Calculated properties

r²SCAN+rVV10 run on TlYP2Se6 (P21), (102) surface finished: surface energy = 0.39 J/m²
r²SCAN run on Sc6Zr2N (C2/c), (10-1) surface finished: surface energy = 1.34 J/m²